Crystal	Case	Functional	Remark	Result
N in place of one Ru atom 0.7 Å below the Ru(10-10) surface	N relaxes off the site	r2SCAN+rVV10 on rescaled rev-vdW-DF2 geometries	the same calculation in rev-vdW-DF2 missed its lab check on pure metals; metastable, as the impurity lies lower away from the site	substitution energy of N for Ru (N referenced to gas-phase NH3 minus 3/2 H2, Ru to solid Ru) 1.87 eV; ΔE_seg (this site minus the equivalent site at 4.6 Å depth) -2.40 eV
amorphous InGaZnO4 (cooled at 270 K/ps)	Zn atom (neighbours O at 1.86, 1.87, 1.94 and 2.34 Å; nearest metal In at 3.03 Å), defect-free, quenched sample 8	r2SCAN ΔSCF	not checked against measurements; a learned potential made the glass	Zn 2p XPS binding energy shift vs. the mean over Zn atoms in the defect-free film -0.12 eV
splitting of CH2NH* into CH2* and NH* on the scandium/silicon-terminated (010) face of ScSi (c the shortest axis, b the longest)	-	optB88-vdW//rev-vdW-DF2	not checked against measurements; the program warned about an electronic state	reaction energy relative to isolated adsorbed species, without coadsorbate interactions 0.02 eV
clean (001) surface of C54-type TiSi2	reaction C4H10O3P* → C4H10O2P* + O* at a full inhibitor layer of butylphosphonic acid (bound by BuPO3H2 → PC4H10O3* + H*; 3.8 per nm²), A = 1.57 nm² per cell	r2SCAN+rVV10	this method missed its lab check on layers' densities and losses; a higher saddle may lie on the way; the slab has a lower form	Ea 1.76 eV
amorphous SiO2 with 4.1 OH per nm²	C atom (in C8H18MoN2; bonded to N and 3 C; C-N 1.45 Å, C-C 1.53 Å) of the adsorbed product of the step O-H* + O-Mo(NtBu)2(NMe2)* → (O)2Mo(NtBu)2* + HNMe2 (earlier: Mo(NtBu)2(NMe2)2 binds at O-H and loses NMe2 as HNMe2), coverage 0.69 per nm²	r2SCAN+rVV10	one small patch, and a learned potential made the glass; the surface is metastable, as it has a lower form; the product may have lower forms	vertical offset Δz from the highest non-H atom of the pre-adsorption surface -0.1 Å
insertion Ga(CH3)3(g) + SiF2(g) → Ga(SiF2CH3)(CH3)2(g)	-	ωB97M-V//ωB97X-D3(BJ)	-	ΔrH(298 K) -144.6 kJ mol⁻¹; Gibbs free energy of the products relative to the reactants at 100 °C and 1 bar -92.1 kJ mol⁻¹; Gibbs free energy of the products relative to the reactants at 200 °C and 1 bar -77.5 kJ mol⁻¹; Gibbs free energy of the products relative to the reactants at 300 °C and 1 bar -63.1 kJ mol⁻¹; Gibbs free energy of the products relative to the reactants at 400 °C and 1 bar -48.9 kJ mol⁻¹
appearance of C⁺ from gas-phase CH under electron impact (co-products: H + 2 e⁻)	-	r2SCAN-D4//ωB97X-D3(BJ)	not checked against measurements	0 K thermochemical limit for the reaction 15.00 eV
3C-silicon carbide	substitutional Ta impurity at the Si site (Ta_{Si}), defect charge +1, concentration 1e20 cm⁻³, carrier-phonon scattering not included	HSE06 (partly with r2SCAN force constants) + T-matrix and Boltzmann transport	the same calculation in r2SCAN missed its lab check on dopants that give free carriers; the defect's scattering is probably a little low; from a small supercell, whose images affect the defect strongly	300 K lattice thermal conductivity with phonon MFPs boundary-limited to 20 nm 30.7 W m-1 K-1; 300 K lattice thermal conductivity with phonon MFPs boundary-limited to 100 nm 65.6 W m-1 K-1; 300 K lattice thermal conductivity with phonon MFPs boundary-limited to 1000 nm 97.6 W m-1 K-1
H2 adsorbed on Cl-terminated Ge(100)-(2×1) with one Cl per dimer atom	associative (non-dissociative) adsorption at 0.78 nm⁻²	ωB97M-V//r2SCAN+rVV10	not checked against measurements	binding energy to the surface (negative if bound) -0.05 eV
Pt on S's site in free-standing monolayer 1T-PtS2	-	r2SCAN+rVV10	depends on the cell's size; not checked against measurements	formation energy when neutral (from fcc Pt and α-S) 2.13 eV; energy of formation when neutral, platinum-rich environment 1.58 eV; energy of formation when neutral, sulfur-rich environment 3.23 eV
splitting of chemisorbed SiCl2I into adsorbed SiClI and a chlorine adatom on Si-terminated NiSi2(111)	-	harmonic transition-state theory on r2SCAN+rVV10//rev-vdW-DF2	the same calculation in rev-vdW-DF2 missed its lab check on barriers	log10 of the forward rate constant in s⁻¹ at 200 °C 2.3; log10 of the forward rate constant in s⁻¹ at 300 °C 4.1; log10 of the forward rate constant in s⁻¹ at 400 °C 5.4; lg(k_rev/s⁻¹) at 300 °C, site-normalised, unit coverages 4.1
adsorbate-free cubic-phase TaN(100) with structural distortion	surface Ta atom (bonded to 5 N, and to F of the adsorbate; 0.7 Å below the adsorbate-free surface's top heavy atom; one of 3 alike) beside reacted MoF6 (split into F5Mo (on N and Ta) and F (on Ta)), coverage 0.65 × 10¹⁴ cm⁻²	RPBE ΔSCF on r2SCAN+rVV10 geometries	its lab check passed, but had no case like this; the thin slab distorts; the surface is metastable, as it has a lower form; the slab is probably too thin, so it may be 0.4 eV off; its calibration, in a metal, may not carry over; other products may be lower	Fermi-referenced Ta 4f7/2 XPS binding energy calibrated to a single measured peak 23.96 eV
pristine W(110)	S atom (in C2H5S; bonded to C, and to 3 W of the surface) of the adsorbed product of the step EtSH → SEt* + H* (EtSH dissociates at a bond to H), coverage 0.88 × 10¹⁴ cm⁻²	PBEsol ΔSCF on r2SCAN+rVV10 geometries	not checked against measurements; the product may have lower forms	core-level S 2p3/2 binding-energy shift (relative to S bonded to H and C in gaseous EtSH, after adding the adsorbate-free surface's work function) -1.32 eV
one Ga atom on suspended single-layer 1H-WS2 with a vacancy cluster of one W plus its six nearest-neighbour S atoms	in its adsorbed configuration	r2SCAN+rVV10	-	QB(Ga) -0.08 e; Hirshfeld magnetic moment of Ga 0.03 Bohr magnetons; total spin magnetic moment 1 Bohr magnetons; shortest Ga-W distance 2.96 Å
N on O's site in amorphous In2O3	at an O site originally bonded to In at 2.06 Å, In at 2.13 Å, In at 2.21 Å, In at 2.44 Å	DD-PBE0	a learned potential made the glass; not checked against measurements, and a related check on crystals missed; a single hole may be bound too weakly; one site in one model	(0/+) level's depth below the conduction band minimum 0.31 eV; (-/0) level's depth below the conduction band minimum 0.93 eV; (0/+) level relative to the valence band maximum 2.19 eV; (-/0) level relative to the valence band maximum 1.57 eV
amorphous In-Ga-Zn oxide (In:Ga:Zn = 1:1:4)	O atom (bonded to 1 In, 1 Ga and 1 Zn; to 2 In, 1 Ga and 1 Zn without the defect; 3.04 Å from the defect) at an O vacancy holding two H (charge 0; as two H on metals; the missing O was bonded to 1 Ga and 2 Zn; nearest metals Zn at 1.8 Å, Zn at 1.9 Å, Ga at 2.4 Å, Zn at 3.3 Å and Ga at 3.3 Å)	r2SCAN	such values missed their lab check; a learned potential made the glass	nuclear quadrupole coupling constant C_Q of ¹⁷O 4.29 MHz; EFG asymmetry parameter η 0.18